Simulation summary

(010) Ge2NiPd surface (P21/m), 3.5 Å slab by PBEsol -> surface energy 1.31 J/m2
(100) ordered Hf0.5Ti0.5 surface (C2), 10.5 Å slab by PBEsol -> surface energy 2.21 J/m2
(110) NiSiTa surface (F-43m), 9.9 Å slab by SevenNet-l3i5 (machine-learned potential) -> surface energy 1.86 J/m2
IrO2 (iridium oxide) (P42/mnm), (110) slab, 6.4 Å slab by SevenNet-0 (machine-learned potential) -> surface energy 0.91 J/m2
Co (Fd-3m), (001) surface, 4.3 Å film by EAM (force field) -> surface energy 3.22 J/m2; vs lab value: Co (Fm-3m): mean surface energy = 1.95 J/m² (solid-vapour, near melting point)
(111) α-AuTi3 surface (Pm-3m), 7.0 Å slab by PBEsol -> surface energy 2.03 J/m2
cubic GeTe (Fm-3m), (100) surface, 12.0 Å film by r²SCAN (remark: doubtful: it includes the strain energy of another functional's geometry) -> surface energy 0.12 J/m2
(11-20) rhombohedral cadmium metastannate surface, 8.2 Å slab by PBEsol -> surface energy 1.15 J/m2
anhydrite (CaSO4) (Cmcm), (100) surface, 10.5 Å film by PBEsol -> surface energy 0.28 J/m2
(001) ordered RuGe0.5Si0.5 surface (P21), 9.5 Å slab by PBEsol -> surface energy 2.46 J/m2
(010) AlB3N2P2 surface (Cm), 7.6 Å slab by r²SCAN -> surface energy 0.64 J/m2
(010) AuBiO3 surface (Ama2), 19.8 Å slab by PBEsol -> surface energy 0.61 J/m2
(001) orthorhombic CuO2Sr surface, 4.0 Å slab by PBE -> surface energy 0.75 J/m2
(11-20) ordered Mg0.5Zn0.5O surface (R3m), 6.5 Å slab by SevenNet-0 (machine-learned potential) -> surface energy 1.12 J/m2
(11-20) ordered AlP0.5Sb0.5 surface (R3m), 10.3 Å slab by LDA (remark: doubtful: it includes the strain energy of another functional's geometry) -> surface energy 0.72 J/m2
TiNbSi4 (F222), (110) surface, 8.3 Å film by PBEsol -> surface energy 2.65 J/m2
ScTaGe4 (F222), (110) surface, 6.7 Å film by PBE -> surface energy 1.24 J/m2
rock-salt SnSe (Fm-3m), (110) surface, 12.6 Å film by r²SCAN -> surface energy 0.17 J/m2
(001) cubic zirconium oxysulfide surface, 11.5 Å slab by PBE -> surface energy 1.32 J/m2
Cu2O (cuprous oxide) (Pn-3m), (111) slab, 12.2 Å slab by r²SCAN -> surface energy 0.98 J/m2
(010) ordered GaP0.25As0.5Sb0.25 surface (Cm), 4.1 Å slab by PBE -> surface energy 0.40 J/m2
(110) B2 RuTi surface, 8.6 Å slab by LDA (remark: doubtful: it includes the strain energy of another functional's geometry) -> surface energy 3.02 J/m2
(100) Ni3Sn surface (Pmmn), 6.3 Å slab by r²SCAN (remark: doubtful: it includes the strain energy of another functional's geometry) -> surface energy 1.58 J/m2
CuAlNCl (P3m1), (11-20) surface, 9.7 Å film by PBE+D3 (remark: doubtful: it includes the strain energy of another functional's geometry) -> surface energy 1.21 J/m2